Simulation summary

Compound, Theory, Ideal work of separation [J/m^2], Shortest distance across the interface [Å], Contact potential difference (CPD) [eV]
P63/mmc Cr2AlC(0001) on Pm-3m ScRh3(111), r²SCAN+rVV10, 5.35, 2.56, 0.47